Computed values

diamond-cubic Ge in Fd-3m, S on Ge's site next to S on Ge's site, at the measured lattice, charge +2
functional: r2SCAN meta-GGA
remark: such values missed their lab check; one k-point can split like atoms by about 0.3 eV
mean initial-state Ge 2p binding energy shift of 6 atoms at 3.2 Å from the defect centre, relative to the pristine crystal: 0.98 eV
mean initial-state Ge 2p binding energy shift of 4 atoms at 4.1 Å from the defect centre, relative to the pristine crystal: 0.47 eV
mean initial-state Ge 2p binding energy shift of 6 atoms at 5.2 Å from the defect centre, relative to the pristine crystal: 0.30 eV